DFT results

With PBEsol+SOC, we obtain for antifluorite Mg$_2$Sn (remark: doubtful) a N(E) within ~0.2 eV of E$_F$ of 0.091 states/eV per atom.
Calculations on TiPbS2Se2 (P3m1) with rev-vdW-DF2 yield a formation energy from the elements of -0.62 eV per atom.
With DFT-PBE, we obtain for a nanosheet of W$_2$Se$_3$Te (ε$_{biax}$ = +0.8% in plane) a hole conductivity effective mass (directional harmonic mean) of 0.444 m0, an elastic strain energy of 1.515 meV per atom and a mean normal membrane stress (tension positive) of 1.016 N/m.
With rev-vdW-DF2, we obtain for Si$_3$H (P$\bar{3}$m1, #164) (-2% (0001) biaxial strain) (remark: without LO-TO splitting) a top zone-centre optical mode of 2114 cm-1.
With DFT-r2SCAN, we obtain for GeS (R3m, #160) (remark: doubtful: it relaxed to a cell whose proportions differ from the given one's by over 8%) a lowest optical-branch frequency at the BZ center (negative for an imaginary mode) of 170.5 cm-1.
With DFT-PBE, we obtain for RuHfSr2O6 (No. 123) a formation energy from the elements of -2.58 eV per atom.
Calculations on a sheet of WSSe (+1.5% biaxial strain in its plane) with rSCAN (remark: doubtful) yield a VBM depth below vacuum of 5.25 eV.
With PET-MAD-S 1.6 (machine-learned potential), we obtain for BeCdSeTe (P3m1, #156) an elastic constant C$_{44}$ of 20.21 GPa, a Hill-averaged Poisson ratio of 0.293, a polycrystalline P-wave velocity of 3.970 km s⁻¹, a shear sound speed (polycrystalline) of 2.147 km s⁻¹ and an elastic Debye temperature θ$_D$ of 242.1 K.
With MACE-MPA-0 (machine-learned potential), we obtain for SrPI (I4mm, #107) a formation energy from the elements of -0.79 eV per atom.
Calculations on HfSnO$_4$ (Pmma, #51) (-4.5% (100) biaxial strain) with DFT-r2SCAN yield a hole conductivity effective mass (directional harmonic mean) of 3.500 m0, an elastic strain energy of 62.99 meV per atom and an average in-plane normal stress (+ tensile, − compressive) of -11.59 GPa.
Calculations on CoAu$_3$AgCd$_3$ (P4mm, #99) (uniaxial [001] strain of -2.4%, laterally clamped) with DFT-PBE yield an average nearest-neighbor distance of 2.848 Å, a shortest center-to-vertex distance in the Co coordination polyhedron of 2.783 Å and a distance from Co to its farthest first-shell neighbor of 3.016 Å.
With DFT-r2SCAN, we obtain for La$_2$TaSbO$_8$ (Cm, #8) (-1% (010) biaxial strain) (remark: doubtful: it includes the strain energy of another functional's geometry) an elastic strain energy of 3.792 meV per atom.
With PBE+D3(BJ), we obtain for NbTe$_2$ (Pa$\bar{3}$, #205) a ρ of 7.347 g/cm^3, an average nearest-neighbor distance of 2.798 Å, a unit cell dimension a of 6.802 Å and a shortest Nb nearest-neighbor distance of 2.798 Å. Experimentally, NbTe2 (C2/m) has a density of 7.6 g/cm³.
Calculations on antifluorite Na$_2$S (-1.6% (001) biaxial strain) with DFT-PBE yield a computed band gap E$_g$ of 2.53 eV.
With PET-MAD-S 1.6 (machine-learned potential), we obtain for Cd5Se4Te (I-4m2) a lowest optical-branch frequency at the BZ center (negative for an imaginary mode) of 32.91 cm-1.
With DFT-PBE, we obtain for GeSi$_2$O$_6$ (C222, #21) (+3% (001) biaxial strain) a computed direct band gap of 4.601 eV.